Computed values

[HSE06] half-Heusler ScPdSb (F-43m), (110) surface, 6.7 Å film (remark: doubtful: the step to a band edge, which was taken from another method's bands, may not hold here): work function Φ = 3.95 eV
[vdW-DF2] MoReS4 (Pmma), sheet, 2 layers: work function Φ = 4.70 eV
[LDA] RhGe (P63mc), (11-20) surface, 7.4 Å film: work function Φ = 4.68 eV
[PBE] WC-type NbN (P-6m2), (11-20) surface, 7.3 Å film: work function Φ = 4.11 eV; vs lab value: NbN (phase not stated): work function = 3.92 eV
[PBEsol] ordered Hf0.5Ti0.5Si2 (010) (Amm2, #38), 7.2 Å thick layer: work function Φ = 4.58 eV
[PBE] NbO2 (100) (C2/m, #12), 18.5 Å thick layer: work function Φ = 2.91 eV
[LDA] NiTiSi2 (100) (Pmn21, #31), 3.8 Å thick layer: work function Φ = 4.72 eV
[PBEsol] Co2Fe5 (110) (C2/m, #12), 3.8 Å thick layer: work function Φ = 4.61 eV
[optB88-vdW] Ti3Zr2HfN6 (100) (C2/m, #12), 14.0 Å thick layer: work function Φ = 2.77 eV
[PBEsol] W3Ge2Si4 (010) (C2/m, #12), 4.6 Å thick layer: work function Φ = 4.61 eV
[r2SCAN] NbTa2CN2 (010) (Amm2, #38), 9.2 Å thick layer: work function Φ = 4.60 eV
[r2SCAN] NiPdGe2, slab cut parallel to the (100) plane, ca. 9 Å thick, in the ordered crystal's own setting: work function Φ = 4.70 eV
[PBE+D3(BJ)] MoZrSe2Te2 (Cm, #8), nanosheet, 2-layer slab: work function Φ = 4.77 eV
[optB88-vdW] TaNbCN (R3m), (11-20) surface, 9.5 Å film: work function Φ = 4.24 eV
[LDA] CaF2-type In2Au (111), 15.5 Å thick layer: work function Φ = 4.22 eV
[WC] CdSnTe2 (11-20) (R-3m, #166), 6.5 Å thick layer: work function Φ = 4.51 eV